First-principles data

monoclinic zirconium(IV) oxide [P2_1/c, no. 14], complex formed by a C-for-O substitution and a N-for-O substitution, charge +2, spin 1/2, on the O site with 3 Zr at a mean 2.09 Å and the O site with 3 Zr at a mean 2.09 Å, about C1 symmetry, nucleus: O with 4 Zr at 2.13 to 2.29 Å, 2.61 Å from the atom with the most spin | HSE | isotropic ¹⁷O hyperfine coupling a: -11.5 MHz | axial ¹⁷O hyperfine coupling b (A∥ = a + 2b): -2.46 MHz | quadrupole coupling eQVzz/h of ¹⁷O: -0.93 MHz | field-gradient asymmetry η: 0.20 | net spin on the atom (in its Voronoi cell): 0.020 electrons | net s spin on the atom (in its PAW sphere): 0.001 electrons
HfO2 [Pca21], W on Hf's site, charge 0, spin 1, about C1 symmetry, nucleus: O with 1 W at 2.04 Å and 2 Hf at 2.13 to 2.14 Å, 2.04 Å from the atom with the most spin | DD-PBE0 on HSE06 geometries (remark: the electron may be partly the host's own) | isotropic ¹⁷O hyperfine coupling a: 1.89 MHz | axial ¹⁷O hyperfine coupling b (A∥ = a + 2b): 2.44 MHz | quadrupole coupling eQVzz/h of ¹⁷O: 2.92 MHz | net spin on the atom (in its Voronoi cell): 0.078 electrons
corundum (aluminum(III) oxide), Ir-for-Al substitution, charge -1, spin 1/2, about C1 symmetry, nucleus: O with 3 Al at 1.82 to 2.01 Å and 1 Ir at 2.08 Å, 2.08 Å from the atom with the most spin | HSE | isotropic ¹⁷O hyperfine coupling a: -9.40 MHz | axial ¹⁷O hyperfine coupling b (A∥ = a + 2b): -1.87 MHz | quadrupole coupling eQVzz/h of ¹⁷O: 3.01 MHz | field-gradient asymmetry η: 0.81 | net spin on the atom (in its Voronoi cell): 0.006 electrons | net s spin on the atom (in its PAW sphere): 0.001 electrons